Q: What does PBE give for L11 NiCu [R-3m] (remark: doubtful: it includes the strain energy of another functional's geometry)?
A: The energy relative to the P6̄m2 phase is -25.26 meV/atom.

Q: What does LDA give for InGaN2 [Pna21] (remark: doubtful: it includes the strain energy of another functional's geometry)?
A: The energy relative to the P6̄m2 phase is -268.9 meV/atom.

Q: What does LDA give for rhombohedral ordered Zr₀.₅Ti₀.₅N [R3̄m, rhombohedral] (remark: doubtful: it includes the strain energy of another functional's geometry)?
A: The energy relative to the P6̄m2 phase is -86.37 meV/atom.

Q: What does LDA give for rock-salt InSe [Fm-3m] (remark: doubtful: it includes the strain energy of another functional's geometry)?
A: The energy relative to the P6̄m2 phase is 25.90 meV/atom.